* an isolated pair of neutral He and Li atoms, lowest electronic state found, spin-unrestricted: scalar-relativistic r2SCAN ⟨S²⟩ value at R = 0.05 Å 0.76, ⟨S²⟩ value at R = 0.07 Å 0.76, ⟨S²⟩ value at R = 0.1 Å 0.76, ⟨S²⟩ value at R = 0.125 Å 0.76, ⟨S²⟩ value at R = 0.15 Å 0.76, ⟨S²⟩ value at R = 0.2 Å 0.76